Simulation summary

r2SCAN gives Mn3Si5Tm2 in P4/mnc an average Bader charge of Tm of 1.56 e, an average Bader charge of Mn of 0.09 e and an average Bader charge of Si of -0.68 e.
r2SCAN predicts that BCCuY in P4/nmm has an average Bader charge of Y of 1.88 e, an average Bader charge of Cu of 0.00 e, an average Bader charge of B of 0.46 e and an average Bader charge of C of -2.33 e.
r2SCAN predicts that Ba2Mg3Zn4 in Cmce has an average Bader charge of Ba of 1.05 e, an average Bader charge of Mg of 1.08 e and an average Bader charge of Zn of -1.34 e.
r2SCAN+rVV10 predicts that Cs2PbCd2Te4 in C2/m has an average Bader charge of Cs of 0.77 e, an average Bader charge of Pb of 0.80 e, an average Bader charge of Cd of 0.56 e and an average Bader charge of Te of -0.86 e.